* RbKAuAs (P21/m): r2SCAN minimum nearest-neighbour distance for Au 2.504 Å